First-principles data

compound & symmetry & case & method & remark & energy of substitution [eV] \\
\hline
tetragonal Cu₂HgSnTe₄ & I-42m, No. 121 & chromium atom occupying a mercury lattice site (Cr_Hg), 1/4 substitution & r2SCAN+rVV10 & - & 0.21 \\
indium orthovanadate-III & - & selenium atom occupying a vanadium lattice site (Se_V), 1/6 substitution & HSE06 & - & 7.88 \\
tetragonal Br₅Cs₂MoO & I4mm, No. 107 & nitrogen atom occupying an oxygen lattice site (N_O), 1/4 substitution & LDA & doubtful: it includes the strain energy of another functional's geometry & 2.88 \\
hexagonal BiMg₁₄Mn & P-6m2, No. 187 & calcium atom occupying a magnesium lattice site (Ca_Mg) (next to 2 Bi and 10 Mg), 1/42 substitution & r2SCAN & - & -0.32 \\
Rh2CuAl & P4/mmm & Hg substituting for Al, 1 in 8 & PET-OMat-S (machine-learned potential) & - & 3.34 \\
B8 aluminium arsenide & - & vanadium atom occupying an aluminum lattice site, 1/36 substitution & r2SCAN & - & -0.37 \\
hexagonal C₂PtTi₃ & P6₃/mmc, No. 194 & nitrogen atom occupying a carbon lattice site (N_C), 1/16 substitution & r2SCAN & - & -1.96 \\
rhombohedral AgAl₆ & R-3m, No. 166 & lead atom occupying a silver lattice site (Pb_Ag), 1/4 substitution & r2SCAN & - & 1.60 \\
rhombohedral LaSe₈Zr₄ & R-3m, No. 166 & hafnium atom occupying a zirconium lattice site (Hf_Zr) (site 2 of 2), 1/16 substitution & r2SCAN & - & 0.12 \\
monoclinic SrTeO₃ (strontium tellurite) & P2₁/c, No. 14 & phosphorus atom occupying an oxygen lattice site (P_O) (site 3 of 3), 1/24 substitution & SevenNet-l3i5 (machine-learned potential) & - & 4.20 \\
trigonal lithium metaniobate & - & germanium atom occupying a lithium lattice site (Ge_Li), 1/8 substitution & vdW-DF-cx & doubtful: it includes the strain energy of another functional's geometry & 3.89 \\
cubic Laves phase Co₂Ti & - & beryllium atom occupying a cobalt lattice site (Be_Co), 1/16 substitution & r2SCAN & - & -0.61 \\